Simulation summary

Within r2SCAN, TiPdZn6 in Amm2 (remark: metallic, and in good metals electrons carry most of the heat) is found to have a ratio of bulk modulus to shear modulus of 2.90, a longitudinal sound velocity vL of 4.58 km s⁻¹, a transverse wave speed cT of 2.23 km s⁻¹, a Debye sound velocity vD of 2.50 km s⁻¹, a Debye temperature of 306 K and a minimal lattice thermal conductivity (k_min) of 0.85 W/m·K.

Sr3LaMn2Ti2O12 in P1 was studied in r2SCAN+U, where its ratio of bulk modulus to shear modulus equals 1.86, its longitudinal sound velocity vL equals 7.32 km s⁻¹, its transverse wave speed cT equals 4.10 km s⁻¹, its Debye sound velocity vD equals 4.56 km s⁻¹, its Debye temperature equals 598 K and its minimal lattice thermal conductivity (k_min) equals 1.7 W/m·K.

Within r2SCAN, SrMn2Pt3 in P6/mmm (remark: metallic, and in good metals electrons carry most of the heat) is found to have a ratio of bulk modulus to shear modulus of 2.07, a longitudinal sound velocity vL of 4.16 km s⁻¹, a transverse wave speed cT of 2.25 km s⁻¹, a Debye sound velocity vD of 2.52 km s⁻¹, a Debye temperature of 282 K and a minimal lattice thermal conductivity (k_min) of 0.68 W/m·K.

BaMoTeO5F2 in #14 was studied in r2SCAN, where its ratio of bulk modulus to shear modulus equals 1.93, its longitudinal sound velocity vL equals 3.63 km s⁻¹, its transverse wave speed cT equals 2.01 km s⁻¹, its Debye sound velocity vD equals 2.24 km s⁻¹, its Debye temperature equals 268 K and its minimal lattice thermal conductivity (k_min) equals 0.69 W/m·K.